Relaxed structures from a DFT study of the Si vacancy at the Frank partial of vacancy type in Si (Fd-3m)

They can include metastable forms and reference structures, such as a clean host or a free molecule. Learned potentials proposed many of the starting structures, and made any amorphous part.

The defect in the dipole's cell (Si615, charge +2), relaxed in r2SCAN:
615
Lattice="21.269 -20.057 -2.2998 19.0102 20.057 1.6686 0 0 15.3992" pbc="T T T"
Si 34.009 -6.067 -0.561
Si 34.014 -3.672 -0.571
Si 36.242 -2.8 -0.59
Si 31.836 -7.072 -0.533
Si 29.644 -3.318 -0.499
Si 29.788 -0.924 -0.493
Si 22.963 -13.388 -0.35
Si 22.999 -11.034 -0.359
Si 29.689 -10.612 -0.435
Si 25.229 -10.169 -0.389
Si 25.266 -7.809 -0.391
Si 20.736 -7.284 -0.357
Si 27.454 -6.817 -0.428
Si 20.743 -4.973 -0.361
Si 27.493 -4.439 -0.403
Si 16.352 -4.158 -0.353
Si 22.95 -4.196 -0.368
Si 22.875 -1.909 -0.356
Si 18.648 -1.13 -0.405
Si 18.391 -17.279 -0.313
Si 20.67 -16.526 -0.327
Si 20.704 -14.175 -0.327
Si 16.161 -13.313 -0.281
Si 16.181 -10.948 -0.281
Si 18.465 -10.331 -0.32
Si 18.493 -8.01 -0.335
Si 14.014 -6.867 -0.288
Si 14.04 -4.533 -0.33
Si 25.013 -1.08 -0.324
Si 11.746 -9.698 -0.181
Si 11.721 -7.31 -0.153
Si 25.004 1.185 -0.239
Si 7.339 -6.046 -0.073
Si 7.373 -3.63 -0.03
Si 9.647 -2.883 -0.039
Si 0.525 0.391 0.044
Si 2.78 -0.379 0.061
Si 7.292 0.436 0.146
Si 27.287 1.428 0.079
Si 9.535 -0.35 0.255
Si 30.792 0.36 1.247
Si 13.201 -1.362 1.262
Si 32.993 -0.461 1.324
Si 39.651 -0.381 1.327
Si 37.394 0.393 1.316
Si 30.721 -6.393 1.427
Si 30.768 -3.99 1.427
Si 32.911 -2.901 1.374
Si 15.483 -1.137 1.408
Si 30.596 2.929 1.41
Si 32.863 3.666 1.406
Si 32.896 6.089 1.433
Si 26.338 -13.266 1.547
Si 26.368 -10.89 1.533
Si 28.551 -9.898 1.496
Si 28.59 -7.509 1.493
Si 24.111 -7.139 1.542
Si 26.313 -3.857 1.542
Si 19.669 -1.914 1.524
Si 15.481 1.128 1.494
Si 17.6 1.947 1.549
Si 28.535 7.381 1.507
Si 28.506 9.765 1.534
Si 21.817 -17.288 1.599
Si 24.081 -16.493 1.585
Si 17.289 -14.12 1.637
Si 24.106 -14.13 1.573
Si 19.567 -13.421 1.606
Si 19.6 -11.081 1.601
Si 21.855 -10.315 1.572
Si 21.883 -7.982 1.566
Si 15.098 -7.739 1.632
Si 17.391 -7.233 1.593
Si 17.422 -4.935 1.575
Si 24.124 -4.81 1.552
Si 19.645 -4.219 1.565
Si 12.964 -3.646 1.594
Si 21.825 -1.143 1.566
Si 21.783 1.158 1.623
Si 23.94 4.2 1.632
Si 26.249 6.932 1.617
Si 21.767 8.041 1.636
Si 21.779 10.362 1.646
Si 24.058 10.991 1.619
Si 24.073 13.352 1.635
Si 12.818 -10.631 1.727
Si 15.093 -10.085 1.651
Si 26.128 -1.556 1.661
Si 23.934 1.925 1.673
Si 17.351 4.219 1.665
Si 12.76 4.406 1.739
Si 26.232 4.6 1.658
Si 19.543 5.005 1.651
Si 19.531 7.312 1.667
Si 14.97 7.796 1.717
Si 15 10.157 1.727
Si 17.225 11.04 1.694
Si 17.254 13.392 1.701
Si 19.507 14.189 1.676
Si 19.533 16.539 1.689
Si 21.807 17.295 1.677
Si 8.399 -6.982 1.837
Si 10.646 -6.357 1.797
Si 10.656 -3.939 1.843
Si 12.782 6.784 1.76
Si 10.54 10.58 1.781
Si 3.95 -3.545 1.926
Si 6.224 -2.8 1.913
Si 10.677 3.135 1.94
Si 6.201 3.653 1.948
Si 6.211 6.046 1.921
Si 8.393 7.041 1.887
Si 6.168 -0.388 2.045
Si 3.922 0.406 2
Si 3.961 2.798 1.961
Si 27.709 0.165 2.103
Si 10.571 0.67 2.238
Si 29.689 -0.705 3.06
Si 12.637 -0.11 3.132
Si 34.083 0.405 3.246
Si 31.859 -7.102 3.344
Si 34.023 -6.072 3.297
Si 34.043 -3.677 3.294
Si 29.577 -3.181 3.29
Si 36.265 -2.797 3.27
Si 36.303 -0.402 3.257
Si 34 2.822 3.317
Si 36.268 3.572 3.294
Si 29.692 -10.616 3.414
Si 27.456 -6.814 3.427
Si 27.494 -4.437 3.446
Si 16.481 -1.897 3.352
Si 18.63 -1.134 3.438
Si 14.274 1.583 3.425
Si 29.597 3.991 3.37
Si 29.603 6.414 3.405
Si 31.846 7.036 3.373
Si 20.671 -16.526 3.531
Si 20.705 -14.176 3.529
Si 22.964 -13.389 3.503
Si 22.999 -11.038 3.494
Si 18.458 -10.34 3.531
Si 25.229 -10.171 3.464
Si 18.481 -8.021 3.517
Si 25.267 -7.812 3.461
Si 20.721 -7.298 3.494
Si 20.724 -4.991 3.49
Si 14.033 -4.538 3.521
Si 16.342 -4.164 3.499
Si 22.925 -4.215 3.479
Si 22.776 -1.933 3.52
Si 18.579 1.166 3.491
Si 20.722 1.941 3.533
Si 22.847 4.978 3.55
Si 25.152 7.798 3.54
Si 25.151 10.14 3.537
Si 27.426 10.689 3.474
Si 18.394 -17.278 3.55
Si 16.155 -13.319 3.569
Si 16.175 -10.956 3.57
Si 14.008 -6.873 3.562
Si 24.882 -1.099 3.563
Si 27.295 3.707 3.592
Si 13.967 3.858 3.635
Si 20.639 4.246 3.568
Si 16.151 4.809 3.602
Si 16.143 7.138 3.63
Si 22.868 7.275 3.558
Si 18.365 7.994 3.599
Si 18.379 10.327 3.611
Si 20.631 11.102 3.578
Si 20.657 13.442 3.593
Si 16.108 14.131 3.631
Si 22.933 14.15 3.567
Si 16.125 16.494 3.633
Si 18.38 17.299 3.618
Si 11.741 -9.704 3.669
Si 11.717 -7.315 3.697
Si 24.85 1.167 3.662
Si 11.645 7.477 3.699
Si 11.681 9.867 3.701
Si 13.858 10.872 3.66
Si 13.885 13.249 3.66
Si 7.339 -6.044 3.779
Si 7.374 -3.628 3.821
Si 9.648 -2.882 3.812
Si 9.537 6.309 3.81
Si 2.774 -0.38 3.914
Si 0.517 0.392 3.9
Si 7.341 2.871 3.876
Si 9.528 3.88 3.859
Si 7.292 0.436 3.994
Si 27.109 1.423 3.961
Si 9.537 -0.35 4.103
Si 30.71 0.363 5.014
Si 13.21 -1.361 5.116
Si 32.933 -0.441 5.121
Si 30.722 -3.913 5.219
Si 32.89 -2.88 5.203
Si 39.657 -0.381 5.2
Si 37.407 0.394 5.201
Si 28.555 -9.901 5.344
Si 28.598 -7.514 5.334
Si 30.702 -6.344 5.25
Si 15.493 -1.138 5.268
Si 30.583 2.912 5.253
Si 32.85 3.66 5.253
Si 32.89 6.08 5.282
Si 28.527 7.369 5.35
Si 24.084 -16.494 5.438
Si 24.108 -14.131 5.426
Si 26.34 -13.266 5.399
Si 26.37 -10.89 5.384
Si 21.848 -10.322 5.423
Si 21.874 -7.989 5.416
Si 17.38 -7.243 5.444
Si 24.102 -7.146 5.39
Si 17.41 -4.945 5.427
Si 24.108 -4.819 5.396
Si 19.629 -4.227 5.416
Si 26.293 -3.865 5.383
Si 12.964 -3.646 5.445
Si 19.611 -1.921 5.386
Si 21.749 -1.143 5.433
Si 15.474 1.127 5.365
Si 17.588 1.947 5.433
Si 28.502 9.757 5.38
Si 21.821 -17.289 5.453
Si 17.274 -14.129 5.49
Si 19.556 -13.428 5.458
Si 19.591 -11.089 5.453
Si 15.083 -10.095 5.502
Si 15.089 -7.749 5.483
Si 26.067 -1.57 5.501
Si 21.683 1.156 5.489
Si 23.806 1.948 5.532
Si 17.345 4.221 5.515
Si 23.913 4.216 5.476
Si 26.21 4.612 5.492
Si 19.535 5.009 5.495
Si 26.235 6.941 5.462
Si 19.527 7.316 5.517
Si 21.758 8.055 5.486
Si 21.775 10.372 5.498
Si 17.226 11.038 5.544
Si 24.053 11.002 5.466
Si 24.071 13.36 5.484
Si 19.508 14.187 5.526
Si 19.531 16.538 5.541
Si 21.805 17.294 5.528
Si 12.809 -10.644 5.577
Si 10.646 -6.36 5.648
Si 12.762 4.406 5.589
Si 12.782 6.785 5.611
Si 14.972 7.795 5.566
Si 15.001 10.156 5.578
Si 10.551 10.561 5.645
Si 17.253 13.392 5.553
Si 8.399 -6.986 5.687
Si 10.656 -3.94 5.694
Si 8.393 7.038 5.737
Si 3.949 -3.544 5.778
Si 6.224 -2.799 5.763
Si 3.959 2.798 5.811
Si 10.678 3.135 5.79
Si 6.2 3.653 5.798
Si 6.211 6.046 5.77
Si 6.166 -0.387 5.894
Si 3.917 0.406 5.852
Si 27.643 0.14 5.952
Si 10.567 0.67 6.086
Si 29.655 -0.683 6.858
Si 12.627 -0.114 6.983
Si 34.008 -6.057 7.144
Si 34.01 -3.661 7.136
Si 29.565 -3.152 7.123
Si 36.24 -2.794 7.119
Si 36.234 -0.4 7.112
Si 33.981 0.396 7.098
Si 36.245 3.563 7.149
Si 31.832 -7.056 7.183
Si 16.483 -1.897 7.223
Si 33.966 2.814 7.172
Si 29.567 3.978 7.207
Si 31.831 7.022 7.22
Si 22.998 -11.037 7.344
Si 29.692 -10.611 7.265
Si 25.229 -10.169 7.313
Si 25.267 -7.809 7.306
Si 20.713 -7.304 7.343
Si 27.461 -6.82 7.264
Si 20.715 -4.997 7.34
Si 27.504 -4.445 7.268
Si 22.913 -4.221 7.324
Si 18.631 -1.131 7.321
Si 14.255 1.582 7.284
Si 29.586 6.4 7.251
Si 27.423 10.682 7.323
Si 18.384 -17.281 7.398
Si 20.666 -16.529 7.38
Si 20.702 -14.178 7.378
Si 22.962 -13.39 7.353
Si 16.133 -13.332 7.422
Si 16.162 -10.969 7.42
Si 18.447 -10.348 7.382
Si 18.472 -8.029 7.368
Si 14.005 -6.878 7.414
Si 14.033 -4.541 7.373
Si 16.343 -4.165 7.355
Si 22.729 -1.943 7.367
Si 24.816 -1.092 7.383
Si 18.587 1.169 7.377
Si 20.732 1.949 7.437
Si 27.258 3.732 7.426
Si 20.618 4.252 7.417
Si 22.816 4.992 7.386
Si 22.855 7.288 7.409
Si 25.134 7.815 7.379
Si 25.143 10.152 7.382
Si 20.63 11.105 7.433
Si 20.656 13.444 7.446
Si 22.933 14.151 7.42
Si 11.734 -9.714 7.519
Si 11.713 -7.322 7.548
Si 24.758 1.177 7.48
Si 13.967 3.86 7.488
Si 16.154 4.812 7.457
Si 16.142 7.14 7.483
Si 18.365 7.995 7.452
Si 18.379 10.328 7.464
Si 13.86 10.871 7.514
Si 13.889 13.248 7.519
Si 16.111 14.13 7.487
Si 16.129 16.494 7.495
Si 18.383 17.298 7.476
Si 7.339 -6.045 7.627
Si 11.648 7.472 7.556
Si 11.685 9.861 7.564
Si 7.373 -3.629 7.669
Si 9.647 -2.883 7.662
Si 7.341 2.871 7.725
Si 9.528 3.881 7.709
Si 9.537 6.31 7.661
Si 2.776 -0.38 7.773
Si 0.519 0.391 7.765
Si 7.292 0.437 7.843
Si 27.008 1.456 7.774
Si 9.535 -0.35 7.952
Si 30.555 0.369 8.87
Si 13.194 -1.363 8.968
Si 32.816 -0.445 8.997
Si 30.682 -6.316 9.11
Si 30.677 -3.87 9.083
Si 32.858 -2.878 9.059
Si 15.475 -1.136 9.122
Si 39.627 -0.381 9.052
Si 37.357 0.391 9.053
Si 30.522 2.882 9.098
Si 32.804 3.644 9.107
Si 32.862 6.06 9.132
Si 26.34 -13.266 9.247
Si 26.37 -10.889 9.232
Si 28.553 -9.896 9.194
Si 28.591 -7.507 9.184
Si 24.1 -7.148 9.238
Si 24.113 -4.82 9.235
Si 26.306 -3.917 9.21
Si 26.102 -1.629 9.227
Si 15.458 1.128 9.221
Si 28.51 7.352 9.198
Si 28.496 9.746 9.232
Si 21.821 -17.29 9.299
Si 24.085 -16.494 9.286
Si 17.272 -14.131 9.336
Si 24.109 -14.131 9.274
Si 19.554 -13.429 9.306
Si 19.592 -11.088 9.301
Si 21.847 -10.321 9.273
Si 21.876 -7.987 9.262
Si 15.077 -7.767 9.334
Si 17.375 -7.249 9.296
Si 17.415 -4.947 9.282
Si 19.641 -4.221 9.272
Si 12.961 -3.648 9.295
Si 19.644 -1.914 9.263
Si 21.794 -1.13 9.313
Si 17.57 1.949 9.296
Si 23.889 4.225 9.297
Si 26.168 4.659 9.315
Si 26.212 6.978 9.303
Si 21.759 8.052 9.346
Si 24.054 10.997 9.321
Si 24.071 13.357 9.336
Si 12.772 -10.69 9.425
Si 15.058 -10.122 9.351
Si 21.76 1.171 9.383
Si 17.348 4.225 9.374
Si 12.762 4.403 9.441
Si 19.542 5.01 9.358
Si 19.526 7.317 9.373
Si 14.973 7.795 9.419
Si 15.003 10.156 9.431
Si 21.775 10.37 9.353
Si 17.227 11.039 9.397
Si 17.255 13.392 9.407
Si 19.509 14.188 9.38
Si 19.534 16.539 9.396
Si 21.807 17.294 9.382
Si 8.397 -6.986 9.535
Si 10.644 -6.361 9.497
Si 10.653 -3.942 9.544
Si 23.912 1.944 9.453
Si 12.785 6.779 9.463
Si 10.539 10.589 9.491
Si 3.952 -3.546 9.628
Si 6.226 -2.8 9.613
Si 10.676 3.135 9.64
Si 6.203 3.654 9.648
Si 6.213 6.047 9.62
Si 8.395 7.042 9.587
Si 6.172 -0.388 9.745
Si 3.928 0.406 9.702
Si 3.964 2.798 9.661
Si 27.36 0.248 9.824
Si 10.56 0.67 9.936
Si 29.409 -0.564 10.768
Si 12.617 -0.116 10.836
Si 31.835 -7.073 11.015
Si 34.004 -6.058 10.992
Si 34.004 -3.659 10.979
Si 29.493 -3.102 10.996
Si 36.233 -2.795 10.967
Si 36.184 -0.402 10.974
Si 33.895 0.396 10.963
Si 33.951 2.815 11.016
Si 36.237 3.559 10.994
Si 29.69 -10.612 11.112
Si 27.456 -6.822 11.118
Si 27.479 -4.447 11.133
Si 16.472 -1.897 11.068
Si 14.243 1.58 11.14
Si 29.378 3.801 11.053
Si 29.484 6.296 11.102
Si 31.759 6.951 11.067
Si 18.388 -17.281 11.239
Si 20.668 -16.528 11.225
Si 20.703 -14.177 11.225
Si 22.963 -13.39 11.201
Si 22.999 -11.037 11.192
Si 18.467 -10.32 11.228
Si 25.23 -10.171 11.162
Si 18.506 -7.992 11.215
Si 25.265 -7.811 11.154
Si 20.758 -7.245 11.191
Si 20.788 -4.917 11.187
Si 14.031 -4.542 11.221
Si 16.341 -4.166 11.203
Si 23.014 -4.1 11.174
Si 22.945 -1.771 11.223
Si 18.619 -1.13 11.168
Si 25.127 -0.901 11.206
Si 18.587 1.169 11.226
Si 25.494 1.535 11.162
Si 26.994 3.554 11.223
Si 25.142 7.804 11.248
Si 25.145 10.146 11.242
Si 27.423 10.682 11.172
Si 16.143 -13.318 11.264
Si 16.177 -10.95 11.267
Si 14.005 -6.878 11.262
Si 20.735 1.944 11.288
Si 13.965 3.859 11.341
Si 20.643 4.25 11.276
Si 16.151 4.814 11.31
Si 22.856 4.974 11.255
Si 16.142 7.141 11.335
Si 22.86 7.276 11.268
Si 18.364 7.996 11.306
Si 18.38 10.328 11.316
Si 20.631 11.104 11.286
Si 20.658 13.443 11.298
Si 16.104 14.134 11.335
Si 22.935 14.149 11.272
Si 16.118 16.499 11.339
Si 18.375 17.299 11.324
Si 11.735 -9.715 11.366
Si 11.713 -7.323 11.395
Si 11.645 7.477 11.399
Si 11.681 9.867 11.401
Si 13.857 10.877 11.361
Si 13.88 13.256 11.363
Si 7.339 -6.047 11.478
Si 7.374 -3.63 11.52
Si 9.647 -2.884 11.512
Si 9.537 6.311 11.51
Si 2.78 -0.381 11.614
Si 0.523 0.391 11.599
Si 7.342 2.871 11.575
Si 9.528 3.881 11.559
Si 7.293 0.437 11.694
Si 9.533 -0.35 11.803
Si 13.191 -1.365 12.818
Si 30.365 0.435 12.784
Si 30.687 -6.351 12.936
Si 30.693 -3.922 12.89
Si 32.853 -2.896 12.909
Si 32.74 -0.467 12.885
Si 39.645 -0.383 12.883
Si 37.384 0.391 12.871
Si 32.808 3.654 12.946
Si 28.551 -9.901 13.043
Si 28.585 -7.514 13.036
Si 15.473 -1.138 12.971
Si 30.507 2.938 12.97
Si 32.868 6.075 12.979
Si 28.519 7.353 13.048
Si 21.822 -17.289 13.146
Si 24.084 -16.494 13.134
Si 24.108 -14.132 13.123
Si 26.339 -13.267 13.097
Si 19.598 -11.08 13.148
Si 26.368 -10.892 13.082
Si 21.854 -10.31 13.118
Si 21.889 -7.972 13.112
Si 17.398 -7.225 13.142
Si 24.117 -7.128 13.084
Si 17.435 -4.927 13.123
Si 24.134 -4.79 13.1
Si 19.662 -4.206 13.112
Si 26.322 -3.84 13.074
Si 12.96 -3.65 13.145
Si 19.677 -1.902 13.08
Si 26.279 -1.51 13.146
Si 21.835 -1.123 13.132
Si 15.456 1.125 13.069
Si 21.913 1.175 13.139
Si 17.568 1.948 13.139
Si 24.131 1.892 13.122
Si 28.496 9.747 13.077
Si 17.276 -14.125 13.18
Si 19.558 -13.422 13.151
Si 15.097 -10.079 13.2
Si 15.104 -7.734 13.181
Si 17.352 4.224 13.221
Si 23.929 4.183 13.177
Si 26.206 4.587 13.196
Si 19.548 5.01 13.206
Si 26.235 6.926 13.157
Si 19.528 7.316 13.224
Si 21.763 8.047 13.198
Si 21.777 10.367 13.204
Si 17.225 11.04 13.246
Si 24.056 10.995 13.176
Si 24.072 13.355 13.188
Si 19.507 14.189 13.228
Si 19.532 16.538 13.241
Si 21.807 17.294 13.229
Si 12.822 -10.626 13.276
Si 10.644 -6.363 13.345
Si 12.759 4.408 13.29
Si 12.781 6.786 13.31
Si 14.97 7.798 13.268
Si 15 10.158 13.277
Si 10.541 10.579 13.331
Si 17.253 13.393 13.252
Si 8.397 -6.989 13.385
Si 10.653 -3.944 13.393
Si 8.394 7.041 13.436
Si 3.951 -3.545 13.476
Si 6.225 -2.8 13.462
Si 3.926 0.406 13.548
Si 3.963 2.798 13.509
Si 10.675 3.136 13.49
Si 6.203 3.654 13.497
Si 6.212 6.047 13.47
Si 6.171 -0.388 13.594
Si 28.034 -0.013 13.794
Si 10.559 0.672 13.785
Si 12.615 -0.115 14.684
Si 36.24 -0.407 14.778
Si 33.979 0.394 14.762
Si 36.246 3.565 14.835
Si 16.495 -1.891 14.905
Si 33.965 2.815 14.853
Si 29.597 4.029 14.934
Si 31.851 7.043 14.922
Si 18.652 1.17 15.028
Si 14.24 1.582 14.984
Si 29.606 6.437 14.96
Si 27.425 10.679 15.021
Si 20.82 1.942 15.062
Si 27.305 3.729 15.133
Si 20.642 4.241 15.123
Si 22.85 4.95 15.11
Si 22.875 7.256 15.105
Si 25.154 7.782 15.093
Si 25.151 10.129 15.087
Si 20.631 11.105 15.134
Si 20.657 13.443 15.145
Si 22.934 14.15 15.121
Si 13.965 3.861 15.187
Si 16.152 4.815 15.156
Si 16.141 7.142 15.182
Si 11.644 7.477 15.249
Si 18.363 7.996 15.153
Si 11.68 9.866 15.25
Si 18.379 10.329 15.163
Si 13.856 10.874 15.209
Si 13.881 13.252 15.208
Si 16.105 14.131 15.181
Si 16.12 16.494 15.183
Si 18.377 17.298 15.169
Si 7.341 2.871 15.425
Si 9.527 3.881 15.41
Si 9.536 6.311 15.36
